DFT results

- gas-phase dissociation BBr3(py)⁺ → BBr2(py) + Br⁺, py: pyridine: ωB97M-V//ωB97X-D3(BJ) (remark: not checked against measurements) 0 K dissociation energy 5.96 eV